- Y2ZnGa3 in P3m1, (11-20) surface, 4.3 Å film: DFT-HSE06 density of states within about 0.2 eV of the Fermi level 0.498 states/eV per atom
- (110) Al$_{5}$Ga$_{4}$Zn surface in #10, slab thickness = 4.1 Å: HSEsol density of states within about 0.2 eV of the Fermi level 0.331 states/eV per atom
- NbCo in P63/mmc, (10-10) surface, 12.9 Å film: DFT-r2SCAN density of states within about 0.2 eV of the Fermi level 1.238 states/eV per atom
- GaIn$_{2}$Zr in #139: mTASK density of states within about 0.2 eV of the Fermi level 0.247 states/eV per atom, mean Fermi velocity 8.908 10⁵ m/s
- (101) La$_{3}$N$_{6}$V$_{2}$ surface in #139, slab thickness = 3.8 Å: DFT-HSE06 density of states within about 0.2 eV of the Fermi level 0.275 states/eV per atom
- Au$_{5}$Ga$_{2}$Zn$_{2}$, (001)-oriented film, film thickness ~10 Å, plane indexed on the ordered lattice, Ag replacing the outermost Au atoms: DFT-HSE06 density of states within about 0.2 eV of the Fermi level 0.190 states/eV per atom
- (11$\bar{2}$0) Au$_{3}$Rh$_{2}$Zn$_{4}$ surface in #164, slab thickness = 8.6 Å: DFT-HSE06 density of states within about 0.2 eV of the Fermi level 0.254 states/eV per atom
- Ag$_{2}$W$_{3}$ in #12: DFT-PBEsol density of states within about 0.2 eV of the Fermi level 0.629 states/eV per atom
- Ag$_{4}$In in #166: HSE12s (remark: doubtful) density of states within about 0.2 eV of the Fermi level 0.233 states/eV per atom
- (110) Al$_{3}$V$_{2}$ surface in #213, slab thickness = 9.4 Å: DFT-PBEsol density of states within about 0.2 eV of the Fermi level 0.850 states/eV per atom
- Ti$_{2}$C (dititanium carbide) in #62, (100) surface plane, slab thickness = 14.9 Å: r2SCAN+D3(BJ)-ATM density of states within about 0.2 eV of the Fermi level 0.746 states/eV per atom
- NbPTa$_{2}$, (010)-oriented film, film thickness ~14 Å, plane indexed on the ordered lattice, Mo replacing the outermost Nb atoms: GAM density of states within about 0.2 eV of the Fermi level 0.649 states/eV per atom
- Ca6GaAl in I4/mmm, (100) surface, 5.2 Å film: DFT-r2SCAN (remark: doubtful) density of states within about 0.2 eV of the Fermi level 0.783 states/eV per atom
- (11$\bar{2}$0) CuGaLaNi surface in #160, slab thickness = 6.3 Å: DFT-HSE06 density of states within about 0.2 eV of the Fermi level 0.604 states/eV per atom
- GeHfTa in #129: DFT-r2SCAN density of states within about 0.2 eV of the Fermi level 0.360 states/eV per atom
- (010) AsMoP surface in #36, slab thickness = 22.9 Å: DFT (LDA) density of states within about 0.2 eV of the Fermi level 0.277 states/eV per atom